At the SOGGA level, Li3Fr2I2Br3 [C2/m] (remark: doubtful: the cell and its end members may not have kept one structure) shows an energy of mixing ΔE_mix (reference states: Fr2Li3I5 and Fr2Li3Br5, both in space group C2/m) of 3.105 meV/atom.